Crystal, Symmetry, System, Functional, Remark, Result
Ga-doped wurtzite Al0.75Sc0.25N with Ga on 8.33% of cation sites, -, "(0001) film at -3% biaxial strain, one quasi-random Al32Sc12Ga4N48 cell, single domain", r2SCAN+rVV10, not checked against measurements, elastic stiffness coefficient c11 (Voigt notation) 362 GPa; elastic stiffness coefficient c12 (Voigt notation) 176 GPa; elastic stiffness coefficient c13 (Voigt notation) 136 GPa; elastic stiffness coefficient c33 (Voigt notation) 335 GPa; elastic stiffness coefficient c44 (Voigt notation) 82 GPa
Rh, Fm-3m, "N-O pair (interstitial N and interstitial O), 108-site supercell", r²SCAN, -, N–O distance in the lowest-energy configuration found 3.20 Å
Lu-doped wurtzite AlN with Lu on 8.33% of cation sites, -, "(0001) film at -3% biaxial strain, one quasi-random Al44Lu4N48 cell, lowest unconstrained path found for polarization reversal in 48 formula units", HSE06 on r2SCAN+rVV10 geometries, -, calculated band gap (at the transition state) 4.9 eV
gaseous Co2(CO)8, -, name: dicobalt octacarbonyl, PBE0-D3(BJ)//ωB97X-D3(BJ), not checked against measurements, VDE of the rearranged anion 2.81 eV
gas-phase reaction Mg(NHMe)2 → Mg(NHMe) + NHMe, -, -, PBE0-D3(BJ), not checked against measurements, ΔH_diss(298 K) of the bond 286.0 kJ/mol; reaction entropy at a temperature of 298 K and a pressure of 1 bar 162 J/(mol K)
t-phase HfO2 (P42/nmc) with 12.5% Bi (cation-site basis) and 3.12% compensating O vacancies (O-site basis), -, "stress-free, one quasi-random Hf28Bi4O62 cell", DFT-LDA, "the same calculation in r2SCAN+rVV10 missed its lab check; the tetragonal cell is distorted, and is tetragonal only on average", one third of the trace of the static dielectric tensor at fixed strain 34.1; lowest principal static dielectric constant at constant strain 23.6; intermediate principal value of the clamped static dielectric tensor 36.5; largest principal static εr at constant strain 42.2
single gas-phase pair of neutral He and Hg atoms, -, "lowest electronic state found, relative to the separate atoms", scalar-relativistic CCSD(T), not checked against measurements, interaction energy at a separation of 2.4 Å 0.279 eV; interaction energy at a separation of 2.6 Å 0.144 eV; interaction energy at a separation of 2.8 Å 0.070 eV; interaction energy at a separation of 3 Å 0.031 eV
Y/F co-substituted anatase TiO2 with 2 Y on the Ti sublattice and 2 F on the O sublattice per 8 f.u., -, "lowest arrangement found, stress-free, space group P-1, the ideal anatase cell's axes a ≤ b, single domain at 0 K and fixed strain", GGA-PBEsol, the same calculation in r2SCAN+rVV10 missed its lab check; the anatase cell is partly reconstructed, effective dielectric constant along the b axis over a ±1 MV/cm field range 61.1; field-induced polarization along b at 1 MV/cm 5.32 μC/cm2; energy storage density at 1 MV/cm along b 2.59 J/cm³
"gaseous AlC8H18NO, the monomer of Al2(C6H12NO)2(Me)4 (C6H12NO has SMILES CC([O-])=NC(C)(C)C)", -, from the crystal with space group C2, rev-vdW-DF2, -, dipole moment magnitude 4.04 D
clean α-Al2O3(0001) slab, -, "surface Al atom (bonded to 6 O; 0.7 Å below the adsorbate-free surface's top heavy atom) beside reacted Cl2 (split into Cl (on O) and Cl (on Al)), coverage 0.73 per nm²", r2SCAN on r2SCAN+rVV10 geometries, other products may be lower, net Bader charge of the aluminum atom in the ground state 2.49 e; Bader charge of Al with the core hole (hole charge included) 2.93 e
Al, Fm-3m, "in compression along [111], other stresses relaxed", RPBE, past the first instability in r2SCAN, true compressive stress at 14% compression 12.8 GPa; true compressive stress at 15% compression 12.6 GPa; true compressive stress at 16% compression 12.2 GPa
"Br-substituted bixbyite In2O3(111) (initially bare, 5.1 O nm⁻² replaced, 2 Br for each)", -, "reaction O(surface) + 2 HBr(g) → 2 Br(surface) + H2O(g), 1.78 nm² cell", rev-vdW-DF2//r2SCAN+rVV10, "not checked against measurements; a rebuilt layer, which a real surface needn't reach", average reaction energy from zero to this coverage -1.92 eV; average reaction energy from 3.4 per nm² to this coverage -1.11 eV
elementary step CH3C(O)CC(CH3)O* + * → CH3CCC(CH3)O* + O* on Mo(110), -, -, r2SCAN+rVV10//rev-vdW-DF2, the same calculation in rev-vdW-DF2 missed its lab check, "forward barrier Ea,fwd, referenced to the adsorbed reactant 0.22 eV"
bare NiO(100) surface, -, "top Ni atom (originally bonded to 5 O), 1.38 nm² cell", r2SCAN+rVV10, -, Bader charge on Ni 1.24 e; shortest nickel–surface bond length 2.05 Å
decomposition of adsorbed CH2CHC to adsorbed CHCHC and adsorbed H on the nitrogen-terminated (10-11) face of ε-TaN, -, -, rev-vdW-DF2, -, "transition-state C–H bond length for the bond being broken 1.45 Å; imaginary frequency of the transition state (magnitude, rigid slab) 1313 cm⁻¹; Bader charge on the adsorbate in the transition state (net) -1.26 e; ΔZPE‡ (forward) -0.14 eV"
amorphous In-Ga-Zn-O (In:Ga:Zn = 1:1:2), -, "O atom (bonded to 1 In and 3 Zn; 3.02 Å from the defect) at interstitial H (charge -1; as a hydroxyl; nearest metals Zn at 2.5 Å, In at 2.6 Å, Zn at 2.6 Å, Zn at 2.9 Å and Zn at 3.0 Å)", r²SCAN, "such values missed their lab check; a learned potential made the glass; it may ionize in a larger cell; metals trap two of the electrons, and in HSE06 such forms are almost never as stable as charge +1; includes a lasting rearrangement of the glass", ¹⁷O quadrupolar coupling constant C_Q -5.03 MHz; electric field gradient asymmetry parameter 0.54
O₂Si-back-bonded Si dangling bond near the SiO2/Si(110) interface, -, "1.4 Å into the amorphous SiO2 from interface 1, total charge 0, reaction: Si-H + HF → Si-F + H2", r²SCAN, one path at one site in one model; not checked against measurements, "initial state (IS) energy with the noninteracting neutral passivated defect and HF gas molecule as the reference -0.38 eV; energy of the transition state with respect to a lone neutral passivated site and a free HF molecule 1.07 eV; ΔE of reaction, isolated reactants to isolated products -1.53 eV"
densified amorphous SiO2, -, "reaction Si-O + H2O → Si-OH + H-O of one molecule with one Si-O bond, at one 1.65 Å bond picked for a low transition state, with the attacked Si bonded to 4 O, and the leaving O to 2 Si at an angle of 123° to the bond", r2SCAN+rVV10, "barely checked against measurements; the glass is a bond-switching model; probably about 0.2 eV too low, to judge by coupled cluster on molecules", energy of the transition state with respect to the separated reactants (free molecule and glass) 0.01 eV; reaction barrier measured from the molecule's most stable state beside the bond 0.51 eV
the aqueous cleavage of the Ge-H bond of GeH2(GeH3)-H (a cluster model of germanium) by OH⁻, -, "3 further explicit waters, etchant at 1 mol/L, direct path with no adduct", PBE0-D3(BJ)/SMD//B3LYP-D4, "this method missed its lab check; rough, as its top isn't a saddle; ωB97M-V's barriers for Ge and SiGe are far above those from measured etch rates", activation free energy at 25 °C (largest rise from the reactants or any earlier minimum) 130.5 kJ/mol; decadic logarithm of the Eyring–Polanyi rate per bond in s⁻¹ at 25 °C with etchant at 1 mol dm⁻³ -10.1
amorphous InGaZnO4 cooled from the melt at 270 K/ps, -, "In atom (bonded to 5 O at 2.08 to 2.21 Å), defect-free, quenched sample 1", r2SCAN with semicore states, "such values missed their lab check, which had only other elements; a learned potential made the glass", quadrupole coupling constant C_Q of ¹¹⁵In 207 MHz
Si_Al point defect in the uppermost plane of the Al-terminated (110) facet of γ-TiAl, -, indices of the four-atom cell, rev-vdW-DF2, this method missed its lab check on pure metals, energy to replace one aluminum atom with silicon using the elemental solids as reservoirs -0.40 eV; energy of the impurity at this site relative to the same kind of site 5.5 Å deep (negative means more stable here) -0.01 eV
gas-phase ion-pair formation e⁻ + MoO(OEt) → Mo(OEt)⁺ + O⁻ + e⁻, -, -, CCSD(T)//ωB97X-D3(BJ), not checked against measurements; some of this molecule's thresholds have a large triples correction, thermodynamic threshold energy at 0 K 12.50 eV
TiN, Fm-3m, slip by 1/2[1-10] on (111), PBEsol on r2SCAN geometries, not checked against measurements, γ_usf with in-plane atomic positions held fixed and relaxation along the plane normal 2506 mJ/m²
bare rutile-phase SnO2(110) slab, -, "reaction Sn* + HfCl4(g) → [1 Hf in Sn's place]* + SnCl4(g) at a top Sn atom (originally bonded to 5 O), 1.29 nm² cell", ωB97M-V//r2SCAN+rVV10, not checked against measurements; sensitive to the slab's thickness, reaction energy ΔE of the surface conversion -1.24 eV